Q: What does r2SCAN+rVV10 give for the reaction [C5HF6O2]* + MoO2Cl2 → Cl* + [C5HF6O2]MoO2Cl at a full inhibitor layer of hexafluoroacetylacetone (enol) (bound by Hhfac + NH2* → C5HO2F6* + NH3; 1.7 per nm²) on non-crystalline Si3N4 with 4.3 surface NH2 and 4.3 surface NH per square nanometer (cell footprint 1.16 nm²) (remark: one patch of a glass that a learned potential made; the slab has a lower form)?
A: The Bader charge of the reacting Si atom at the transition state is 3.04 e, the Bader charge of the reacting O atom at the transition state is -1.23 e, the Bader charge of the reacting Mo atom at the transition state is 2.57 e and the Bader charge of the reacting Cl atom at the transition state is -0.61 e.

Q: What does PBE0-D3(BJ)//ωB97X-D3(BJ) give for the gas-phase dissociation PH2(OiPr) → PH(OiPr) + H (remark: not checked against measurements)?
A: The bond dissociation energy at 0 K is 3.12 eV.

Q: What does transition-state theory on PBEsol with r2SCAN+rVV10's prefactor give for a single F adatom on the Cu(111) surface (remark: the same calculation in r2SCAN+rVV10 missed its lab check on barriers; only a scale, as the barrier is under 3 kT)?
A: The rate per path of hopping in the easiest direction (250 °C) is 4.1e+11 s⁻¹ and the rate per path of hopping in the easiest direction (400 °C) is 6.6e+11 s⁻¹.

Task: estimate the B3LYP-D4/C-PCM result for the second transition state in the aqueous cleavage of the Si-O bond of Si(CH3)2F-OSiH3 (a cluster model of a low-k organosilicate) by HF2⁻ (3 further explicit waters, etchant at 1 mol/L, associative path; at this point: Si-O breaks and H transfer).
Answer: Si-O distance (bond to the leaving group) 2.030 Å and magnitude of the imaginary frequency 115 cm-1

Q: What does B3LYP-D4/C-PCM give for Ti(OH)2F–OTi(OH)3 in aqueous solution (before the bond indicated by the dash is attacked)?
A: The Ti-O distance (bond to the leaving group) is 1.784 Å.

Q: What does PBEsol give for the band of the antisymmetric Si-Cl stretch of Cl bonded to Si (one mode per cell) at the reacting site after the step SiCl2(g) → SiCl2* (at the two atoms of one dimer (bare Ge and bare Ge)) on Si(001)-(2×1) surface terminated with hydrogen except at the reaction site (cell covering 2.4 square nanometres) (remark: the product may have lower forms)?
A: The harmonic wavenumber is 555 cm-1.

Q: What does HSE06 on r2SCAN geometries give for an O atom (bonded to 2 In and 2 Zn; 3.63 Å from the defect) at interstitial H (charge -1; as a hydroxyl; nearest metals Zn at 2.3 Å, Zn at 2.3 Å, Zn at 2.5 Å, In at 2.7 Å and In at 3.1 Å) in amorphous 4:2:3 indium-gallium-zinc oxide (remark: such values missed their lab check; a learned potential made the glass; it may ionize in a larger cell; metals trap two of the electrons, and in HSE06 such forms are almost never as stable as charge +1)?
A: The quadrupole coupling C_Q of ¹⁷O is -2.75 MHz.

Task: estimate the HSE06 result for cobalt at an interstitial site (Co_i) in zinc-blende boron phosphide.
Answer: distance from the Co atom to its nearest neighbour, B (charge 0) 2.02 Å and distance from the Co atom to its nearest neighbour, B (charge -1) 2.01 Å

Task: estimate the B2GP-PLYP-D3(BJ)//ωB97X-D3(BJ) result for the gas-phase dissociative electron attachment e⁻ + Al(NEtMe)2 → Al(NEtMe) + NEtMe⁻ (remark: not checked against measurements).
Answer: thermochemical threshold energy at 0 K 1.44 eV

Task: estimate the r2SCAN+rVV10 result for Ba-alloyed SrTiO3 perovskite with 4 Ba on the Sr sublattice per 8 formula units (one quasi-random cell, (111) film at +2% biaxial strain, space group Cc) (remark: not checked against measurements; for one orientation of the dopants).
Answer: mean bond length of Sr 2.784 Å, shortest bond of Sr 2.645 Å, effective coordination number of Sr 11.5, largest displacement of Sr from its ideal site 0.17 Å, mean bond length of Ba 2.841 Å and shortest bond of Ba 2.751 Å

Q: What does ωB97M-V//ωB97X-D3(BJ) give for the gas-phase ion-pair formation e⁻ + i-C3F7OCH3 → CH3OCFCF3⁺ + CF3⁻ + e⁻ (parent molecule: heptafluoroisopropyl methyl ether) (remark: not checked against measurements)?
A: The thermochemical threshold energy at 0 K is 9.39 eV.

Q: What does r2SCAN+rVV10 give for clean NiSi(010) with adsorbed WF6, face indexed in Pnma with b the shortest axis (coverage 0.89 per nm², reacted: split into WF5 (on Si) and F (on Si), 1 W-F bond opened) (remark: not checked against measurements; the thin slab distorts; the surface is metastable, as it has a lower form; other products may be lower)?
A: The reactive adsorption energy from the gas (negative if exothermic) is -2.31 eV.